DFT results

Q: What does HSE06 give for BaCaPb in Pnma?
A: The calculated direct gap Eg^dir is 0.66 eV, the calculated Eg (with SOC) is 0.37 eV and the calculated spin-orbit-corrected direct band-gap energy is 0.43 eV.

Task: estimate the r2SCAN+rVV10 result for C20H17NO8S2 in P1.
Answer: calculated direct gap Eg^dir 2.83 eV

Task: estimate the HSE06 result for Ga₂SnI₆ in R3.
Answer: calculated direct gap Eg^dir 2.63 eV, calculated Eg (with SOC) 2.40 eV and calculated spin-orbit-corrected direct band-gap energy 2.49 eV

Task: estimate the HSE06 result for Cs₂SrMnBr₆ in P3̄m1.
Answer: calculated direct gap Eg^dir 4.63 eV